Simulation summary

Task: estimate the ωB97M-V/SMD//B3LYP-D4 result for the second transition state in the aqueous cleavage of the Ga-N bond of GaF2(H2O)-NHGa(OH)2(H2O) (a cluster model of GaN) by H3PO4 (3 further explicit waters, etchant at 1 mol/L, a path on which the metal first binds the new group; at this point: Ga-N breaks and 2 H transfers).
Answer: Ga(central)–N(leaving) Wiberg index 0.11, intrinsic atomic orbital partial charge on the central gallium atom 1.38 e and q_IAO(leaving N) -0.99 e

Q: What does ωB97M-V/SMD//B3LYP-D4 give for the first saddle point along the reaction coordinate for Ga–N cleavage by HF2⁻ in water (GaN modeled as a GaCl2(H2O)-NHGa(OH)2(H2O) cluster) (3 further explicit waters, etchant at 1 mol/L, a path on which the metal first binds the new group; at this point: Ga-F forms)?
A: The Ga(central)–N(leaving) Wiberg index is 0.54, the intrinsic atomic orbital partial charge on the central gallium atom is 1.03 e, the q_IAO(leaving N) is -0.94 e and the WBI(Ga–F, forming) is 0.11.

Q: What does ωB97M-V/SMD//B3LYP-D4 give for the first transition structure for H3O⁺-assisted scission of the Ga-N bond of GaCl2(H2O)-NHGa(OH)2(H2O), a molecular model of GaN, by HF in water (3 further explicit waters, etchant at 1 mol/L, its parts already together, a path on which the metal first binds the new group; at this point: Ga-F forms)?
A: The Ga(central)–N(leaving) Wiberg index is 0.55, the intrinsic atomic orbital partial charge on the central gallium atom is 1.03 e, the q_IAO(leaving N) is -0.93 e and the WBI(Ga–F, forming) is 0.14.